First-principles data

Fe2GaSi in P4/mmm / DFT (r2SCAN) / 3p-projected electron count per Si site in the occupied bands 2.8 / occupied Si 3p band center relative to the Fermi level -5.06 eV
orthorhombic In2Rh3Zr in No. 65 / DFT (r2SCAN) / Drude plasma energy ħΩ_p 3.32 eV / root mean square (RMS) electron velocity on the Fermi surface 3.78 ×10⁵ m/s / resistivity–mean free path product (ρλ) 18.2 ×10⁻¹⁶ Ω m² / plasma frequency along the direction where it is lowest 1.56 eV / maximum plasma frequency 4.22 eV / electrical resistivity times electron mean free path (ρ·λ) for transport along the best axis 11.5 ×10⁻¹⁶ Ω m²
orthorhombic Al2Pb2Si2O9 in No. 60 / DFT (r2SCAN) / d_NN(Si–O) 1.61 angstrom / d_NN(Al–O) 1.85 angstrom / d_NN(Pb–O) 2.38 angstrom
monoclinic V2RhS6 in No. 12 / r2SCAN+rVV10 / electric field gradient V_zz at Rh 9.00 ×10²¹ V/m² / asymmetry parameter of the electric field gradient at Rh 0.56 / electric field gradient V_zz at V 1.58 ×10²¹ V/m² / asymmetry parameter of the electric field gradient at V 0.36 / absolute value of the nuclear quadrupole coupling constant of vanadium 1.98 MHz / V NQR frequency ν_NQR (highest line) 0.419 MHz
RbZnRuCl6 in P312 / r2SCAN+rVV10 / spontaneous magnetization 0.047 T
TaRuPt2 in I4/mmm / DFT (r2SCAN) / mean ε2 over 800–2500 nm (interband only, no Drude term) 36
MgAgIn2 in I4/mmm / DFT (r2SCAN) / colour parameter L* 94 / a* coordinate in CIELAB color space 0.00 / CIELAB b* 0.00 / chroma in the CIE L*a*b* colour space 0.00
hexagonal BeLuLa3S7 in No. 173 / DFT (r2SCAN) / theoretical energy band gap 1.78 eV
monoclinic MnGa2S4 (manganese gallium sulfide) in No. 6 / DFT (r2SCAN) / electron effective mass 0.67 mₑ
orthorhombic Sn6RhSc2 in No. 65 / DFT (r2SCAN) / Drude plasma energy ħΩ_p 4.54 eV / root mean square (RMS) electron velocity on the Fermi surface 6.05 ×10⁵ m/s / resistivity–mean free path product (ρλ) 15.6 ×10⁻¹⁶ Ω m² / plasma frequency along the direction where it is lowest 3.52 eV / maximum plasma frequency 5.34 eV / electrical resistivity times electron mean free path (ρ·λ) for transport along the best axis 11.8 ×10⁻¹⁶ Ω m²
Li6NiBr8 in Fm-3m / r2SCAN+U / 3d-projected electron count per Ni site in the occupied bands 8.3 / DOS-weighted average of E − E_VBM over occupied Ni 3d states -3.23 eV / 4p-projected electron count per Br site in the occupied bands 5.7 / DOS-weighted average of E − E_VBM over occupied Br 4p states -1.59 eV
monoclinic FeSr2GeN in No. 11 / DFT (r2SCAN) / 2p-projected electron count per N site in the occupied bands 4.5 / occupied N 2p band center relative to the Fermi level -3.07 eV
tetragonal Hg2RbCs2F7 in No. 139 / DFT (r2SCAN) / 5p-projected electron count per Cs site in the occupied bands 5.9 / DOS-weighted average of E − E_VBM over occupied Cs 5p states -6.52 eV / 4p-projected electron count per Rb site in the occupied bands 6.0 / DOS-weighted average of E − E_VBM over occupied Rb 4p states -8.79 eV / 5d-projected electron count per Hg site in the occupied bands 9.9 / DOS-weighted average of E − E_VBM over occupied Hg 5d states -4.33 eV
tetragonal Ga2AuV in No. 123 / DFT (r2SCAN) / formation energy per atom -0.21 eV atom⁻¹
monoclinic KVO8I2 in No. 14 / DFT (r2SCAN) / density-of-states mass of conduction electrons 6.0 mₑ / effective density of states at the conduction band edge at room temperature 3.7e+20 cm⁻³ / splitting between the lowest and second-lowest conduction bands 0.00 eV / hole effective mass 23 mₑ / hole DOS effective mass 21 mₑ / 300 K effective density of valence-band states N_V 2.4e+21 cm⁻³
LiCaBO3 in Pbca / DFT (r2SCAN) / avg. Bader vol. (Li) 3.0 Å3 / avg. Bader vol. (Ca) 11.6 Å3 / avg. Bader vol. (B) 1.6 Å3 / avg. Bader vol. (O) 15.2 Å3